- gaseous ZrH(NHMe)3⁺, doublet, cation of: hydridotris(methylamido)zirconium: ωB97X-D3(BJ) lowest Hirshfeld spin population on one methylamido ligand 0.01, highest Hirshfeld spin population on one methylamido ligand 0.91
- gaseous ZrH(NHMe)3⁻, doublet, anion of: hydridotris(methylamido)zirconium: ωB97X-D3(BJ) (remark: the ion is at best metastable) lowest Hirshfeld spin population on one methylamido ligand 0.06, highest Hirshfeld spin population on one methylamido ligand 0.08
- gaseous YH(NHMe)2⁺, doublet, cation of: hydridobis(methylamido)yttrium: ωB97X-D3(BJ) lowest Hirshfeld spin population on one methylamido ligand 0.05, highest Hirshfeld spin population on one methylamido ligand 0.93
- gaseous TiH(NHMe)3⁻, doublet, anion of: hydridotris(methylamido)titanium: ωB97X-D3(BJ) lowest Hirshfeld spin population on one methylamido ligand 0.02, highest Hirshfeld spin population on one methylamido ligand 0.03